RPBE//rev-vdW-DF2 gives the reaction Ni(iPr-dad)2* → Ni(CH3CH(CH3)NCHCHNC(CH3)CH3)(iPr-dad)* + H* on Al/Ni-terminated NiAl(110) precovered with 1.8 CH3CH(CH2)CH3 per nm² (1.64 nm² cell, iPr-dad: 1,4-diisopropyl-1,4-diazabutadiene) a difference in gas-referenced transition-state energy between the covered and clean surfaces (covered − clean) of 0.68 eV.
r2SCAN+rVV10 with HSE06 band edges + a hydrogenic model with r2SCAN's band mass gives Li on Sb's site in BiSbTe3 (P2/m) (an ordered alloy, in the growth that favours it most, with chemical potentials relative to the elements of -1.77 eV for Li and -0.33 eV for Sb) (remark: an unsure finite-size correction; not checked against measurements) a formation energy in the 0 charge state with the Fermi level at the valence band maximum of 0.64 eV and a formation energy in the -1 charge state with the Fermi level at the valence band maximum of 0.64 eV.